HISS gives an amorphous Al<sub>2</sub>O<sub>3</sub>/bixbyite In<sub>2</sub>O<sub>3</sub>(001) heterostructure containing a near-interface N_O center with extra H (distance to interface 1: 2.5 Å, bixbyite In<sub>2</sub>O<sub>3</sub> side) (remark: one site in one model; the passivant doesn't stay bonded at the defect; includes a wider rearrangement of the stack; an unsure charge correction; its depth differs with its charge; the same calculation in HSE06 missed its lab check) an E(+6/+5) − E<sub>V</sub> in bixbyite In<sub>2</sub>O<sub>3</sub> of 1.69 eV and an E(+5/0) − E<sub>V</sub> in bixbyite In<sub>2</sub>O<sub>3</sub> of 2.25 eV.